Simulation summary

Ti substituting for Ga in α-Ga2O3 (R-3c) (1 in 16) was studied in r2SCAN (remark: doubtful: the run may have ended in a false, metastable or unconverged electronic or spin state), where its net magnetic moment of the simulation cell (spin only) equals 0.926 μB and its highest spin moment of any atom equals 0.699 μB.
Within PBEsol, N substituting for O (next to 2 Ca and 4 Sr) in SrCaO2 (P4/mmm) (1 in 16) is found to have a net magnetic moment of the simulation cell (spin only) of 1 μB and a highest spin moment of any atom of 0.748 μB.
Bi incorporated on the Cd sublattice (site 1 of 2) in monoclinic ordered Cd0.5Zn0.5S (Cm, no. 8) (1 in 8) was studied in LDA, where its net magnetic moment of the simulation cell (spin only) equals 0.925 μB and its highest spin moment of any atom equals 0.456 μB.
Within r2SCAN, La incorporated on the Ta sublattice in monoclinic Zn3Ta2O8 (C2/c, no. 15) (1 in 4) is found to have a net magnetic moment of the simulation cell (spin only) of 2 μB and a highest spin moment of any atom of 0.591 μB.
Within PBEsol, a neutral Co antisite on the Y site in monoclinic YCoF5 (C2/c, no. 15) (28-atom cell) is found to have a net magnetic moment of the simulation cell (spin only) of 16 μB and a highest spin moment of any atom of 2.781 μB.
Ce substituting for Sr in rock-salt SrO (Fm-3m) (1 in 16) was studied in r2SCAN (remark: doubtful: the moment doesn't fit the electron count, so bands are partly filled on this k-mesh), where its net magnetic moment of the simulation cell (spin only) equals 1.777 μB and its highest spin moment of any atom equals 0.911 μB.
Ba substituting for K in vacancy-ordered double perovskite K2TiCl6 (Fm-3m) (1 in 8) was studied in MVS, where its net magnetic moment of the simulation cell (spin only) equals 0.988 μB and its highest spin moment of any atom equals 0.256 μB.
Re incorporated on the Ca sublattice in cubic CaSiO3 perovskite (Pm-3m, no. 221) (1 in 7) was studied in r2SCAN, where its net magnetic moment of the simulation cell (spin only) equals 5 μB.
The neutral Cs self-interstitial in trigonal CsMnO6At (P312, no. 149) (27-atom cell) was studied in BEEF-vdW, where its net magnetic moment of the simulation cell (spin only) equals 8 μB and its highest spin moment of any atom equals 2.502 μB.
A neutral Zr vacancy in a sheet of ZrSHBr (48-atom cell) was studied in LDA, where its net magnetic moment of the simulation cell (spin only) equals 0.000 μB and its highest spin moment of any atom equals 0.000 μB.
Within PBEsol, the neutral P vacancy (site 4 of 5) in trigonal In3Ga3P5As (P3m1, no. 156) (36-atom cell) (remark: doubtful: the moment doesn't fit the electron count, so bands are partly filled on this k-mesh) is found to have a net magnetic moment of the simulation cell (spin only) of 0.865 μB and a highest spin moment of any atom of 0.090 μB.
Fe substituting for Pt in Ba4PtO6 (R-3c) (1 in 4) was studied in r2SCAN, where its net magnetic moment of the simulation cell (spin only) equals 4 μB and its highest spin moment of any atom equals 3.426 μB.
Within PBE0, Ir substituting for Sn in SrSnO3 (Imma) (1 in 6) is found to have a net magnetic moment of the simulation cell (spin only) of 1 μB and a highest spin moment of any atom of 0.590 μB.
Cr incorporated on the Cu sublattice in cubic Cu2O (Pn-3m, no. 224) (1 in 16) was studied in r2SCAN+rVV10, where its net magnetic moment of the simulation cell (spin only) equals 5 μB and its highest spin moment of any atom equals 3.961 μB.
Within r2SCAN, N incorporated on the O sublattice in cubic Ba2YAuO6 (Fm-3m, no. 225) (1 in 24) is found to have a net magnetic moment of the simulation cell (spin only) of 1 μB and a highest spin moment of any atom of 0.687 μB.
Na incorporated on the Cd sublattice (site 2 of 3) in rhombohedral ScCd3InO6 (R3m, no. 160) (1 in 12) was studied in vdW-DF-C09 (remark: doubtful: the moment doesn't fit the electron count, so bands are partly filled on this k-mesh), where its net magnetic moment of the simulation cell (spin only) equals 0.736 μB and its highest spin moment of any atom equals 0.167 μB.